DFT results

Calculations on ZnGeSe3 (space group R-3, rhombohedral) with r2SCAN yield a formation energy per atom of -0.32 eV atom⁻¹.